Calculated properties

amorphous InGaZnO4 (a-InGaZnO4), O atom (neighbours Ga at 1.98 Å (which has 5 O), Zn at 2.01 Å (3 O), In at 2.23 Å (6 O), In at 2.23 Å (6 O); 3.23 Å from the defect) at an O vacancy (charge +1; the missing O was bonded to 1 Ga and 3 Zn; nearest metals Zn at 1.8 Å, Zn at 1.9 Å, Zn at 2.6 Å, Ga at 3.0 Å and In at 3.4 Å)
functional: r²SCAN
remark: a learned potential made the glass; this form is never the stable one in HSE06
spin-up minus spin-down s-electron count in the atomic PAW sphere: 0.002 electrons
α minus β p-electron population in the atom's PAW sphere: 0.033 electrons